{"compound": "clean monoclinic HfO2(-111)", "system": "ordered monolayer of the carboxylic acid C3H6O2 (R-COOH → RCOO* + H*, R = ethyl, H* on a surface anion), 4.58 molecules/nm², 2 per cell", "method": "rev-vdW-DF2", "mean count of surface attachment bonds [per molecule]": 1.5, "average adsorbate–substrate bond length d(O–Hf) [Å]": 2.18}
{"compound": "α-quartz SiO2", "space_group": "P3221", "system": "interstitial H next to interstitial O, net spin 1 μB at charge 0 and 0 μB at charge -1, in a metastable form at charge -1", "method": "DD-r²SCAN", "remark": "such values missed their lab check", "photon energy of vertical emission on electron capture at charge 0, if radiative [eV]": 2.80, "E_abs for electron photoemission to the conduction band from q = -1 (vertical) [eV]": 7.90, "E_em for hole capture at q = -1 (vertical, if radiative) [eV]": 2.68, "vertical photoionisation energy for hole release from charge state 0 [eV]": 7.78}
{"compound": "bare AlN(10-10)", "system": "recoil ejection of N from the surface, kick 25° from the outward normal at a random open azimuth to the N atom, which has 3 N-Al bonds to the surface and is outermost, 0.93 nm² cell at 0 K", "method": "r²SCAN molecular dynamics", "remark": "not checked against measurements; from the kinematics of one elastic head-on hit from behind, so not a sputtering threshold", "E_min for He ions to deliver the threshold recoil [eV]": 14.5, "E_min for Ne ions to deliver the threshold recoil [eV]": 10.4, "E_min for Ar ions to deliver the threshold recoil [eV]": 13.0, "E_min for Kr ions to deliver the threshold recoil [eV]": 20.4, "E_min for Xe ions to deliver the threshold recoil [eV]": 28.8, "knock-on threshold (incident electron energy) [keV]": 60.4}
{"compound": "[Pt(NH3)(OH)(H2O)2]+ (solvent: water)", "system": "square planar, spin multiplicity 1", "method": "ωB97M-V/SMD//B3LYP-D4 with no outer waters", "WBI(Pt–NH3)": 0.51, "Wiberg bond order of the Pt–hydroxide bond": 0.56, "smallest Wiberg bond order among the Pt–OH2 bonds": 0.28, "largest Pt–O(water) Wiberg bond index": 0.29}
{"compound": "Al2O3 on Al0.25Ga0.75N(0001)", "system": "Al atom (bonded to 5 O at 1.77 to 1.99 Å; 2.1 Å from the defect's centre; 1.9 Å into the amorphous Al2O3 from the interface at the Ga face (0001) of Al0.25Ga0.75N) at an O vacancy (charge +2; 0.8 Å into the amorphous Al2O3 from the interface at the Ga face (0001) of Al0.25Ga0.75N) in a stack", "method": "r²SCAN ΔSCF on HSE06 geometries", "remark": "atoms' shifts narrowly missed their lab check; one small model of the interface; the glass has partly ordered; the frozen core made Al's shifts 12% off in test molecules", "Al 2p CLS vs. the same atom with the defect absent [eV]": 1.16}
{"compound": "(In,Ta)-codoped HfO2 in the non-polar Pbcn phase, with In on 12.5% and Ta on 12.5% of cation sites", "system": "0 GPa, Hf24In4Ta4O64 quasirandom supercell, single configuration", "method": "r²SCAN+rVV10", "average volume per cation [Å3]": 36.35}
{"compound": "clean α-Al2O3(0001) slab", "system": "C atom (in C2H5Al; bonded to 2 H, C and Al) of reacted AlEt3 (split into C2H5Al (on O) and 2 × C2H5 (on Al)), coverage = 0.73/nm2", "method": "r²SCAN+rVV10", "remark": "other products may be lower", "shortest C–H bond length [Å]": 1.09, "maximum bond distance r_max(C–H) [Å]": 1.10, "d(C–C) [Å]": 1.54, "carbon–aluminum bond length [Å]": 1.94, "height relative to the topmost heavy atom of the surface before adsorption [Å]": 2.8}
{"compound": "amorphous Rh2Si", "system": "melt-quenched, atoms at rest", "method": "LDA + Kubo-Greenwood on PBEsol geometries", "remark": "the same calculation in r2SCAN missed its lab check on glasses; a learned potential made the glass", "residual dc resistivity [μΩ cm]": 142}
{"compound": "N on O's site in amorphous In-Zn oxide (In:Zn = 1:5)", "system": "charge -1, as a nitride ion, with N bonded to Zn at 1.95 Å, Zn at 1.98 Å, Zn at 2.00 Å, In at 2.19 Å", "method": "r2SCAN", "remark": "a learned potential made the glass", "ω_max of the defect (harmonic, host fixed) [cm-1]": 573, "Bader charge on that N atom [e]": -1.50}
{"compound": "Mo3Al(211)", "space_group": "Pm-3n", "system": "outer planes as cut: Al2Mo2/Mo2/Mo2/Al2Mo2 at depths of 0.0/0.5/1.5/2.0 Å", "method": "r²SCAN+rVV10//rev-vdW-DF2", "remark": "not checked against measurements", "WF [eV]": 3.98}
{"compound": "Bernal-stacked bilayer BN in the parallel Ab Bc configuration", "system": "0.5 GPa out-of-plane compression, bottom-to-top site notation, anions capitalized", "method": "rev-vdW-DF2", "remark": "not checked against measurements", "electrostatic potential step Δφ across the slab (vacuum above minus below) [mV]": 149.7, "interlayer shear frequency ω_S in the rigid-layer model [cm-1]": 37.4, "rigid-layer compressional mode frequency [cm-1]": 93.5, "V_top − V_bottom (mean electrostatic potential at each layer's atoms) [mV]": 145.3}
{"compound": "H-free a-SiO_xC_y with 9 at.% C (cell composition Si42C10O64)", "system": "one triplet O2 molecule, at one cell's bottleneck, in a ring of 6 Si, 1 C and 5 O atoms, centred 1.7 Å from the nearest atom of the undisturbed glass, closest contact O to O 2.31 Å, at the transition state", "method": "r²SCAN+rVV10", "remark": "the glass is a bond-switching model; the search can miss sites where the gas takes an electron or reacts", "largest harmonic wavenumber of the guest species with the host immobilized [cm-1]": 1570, "2nd largest harmonic wavenumber of the guest species with the host immobilized [cm-1]": 340, "3rd highest harmonic normal-mode frequency of the gas species with the glass network fixed [cm-1]": 320, "harmonic vibrational frequency of the guest's 4th highest mode with the glass atoms frozen [cm-1]": 290, "harmonic vibrational frequency of the guest's 5th highest mode with the glass atoms frozen [cm-1]": 230}